{"formula": "ordered Al₀.₇₅In₀.₂₅O", "sg": "Amm2, No. 38", "xc": "AFQMC", "crystal binding energy relative to isolated atoms [eV per atom]": 5.375}
{"formula": "CsNaHgSe2", "sg": "I-4m2", "xc": "WC", "remark": "without LO-TO splitting", "highest optical phonon frequency at Γ [cm-1]": 228}
{"formula": "GaAgSe₂O₈", "sg": "C2/m, No. 12", "case": "constrained to the AgAlSe₂O₈ lattice", "xc": "HSE06", "calculated Eg [eV]": 3.29}
{"formula": "Ag₅Sr", "sg": "P6/mmm, No. 191", "xc": "PBEsol", "lowest optical phonon frequency at Γ (imaginary shown as negative) [cm-1]": 49.88}
{"formula": "ordered MgS₀.₈Te₀.₂", "sg": "R3m, No. 160", "xc": "PBEsol", "average volume per atom [Å³/atom]": 24.4}
{"formula": "MoLuO₄Br", "sg": "P1̄, No. 2", "case": "-0.8% uniaxial strain parallel to [001]", "xc": "DD-RSH-CAM+SOC", "calculated Eg [eV]": 4.20}
{"formula": "Ga₂In₂As₃Sb", "sg": "Cmm2, No. 35", "xc": "sX-LDA", "average volume per atom [Å³/atom]": 26.1}
{"formula": "Ag2CdGeS4", "sg": "I-42m", "case": "+2% uniaxial strain along [100], other dimensions held", "xc": "r2SCAN", "remark": "without LO-TO splitting", "highest optical phonon frequency at Γ [cm-1]": 361}